Ni4CuSe8 (F-43m), (001) face, 9.9 Å thick layer
functional: hybrid DFT (HSE06)
D(E) averaged from about 0.2 eV below to about 0.2 eV above EF: 0.333 states/eV per atom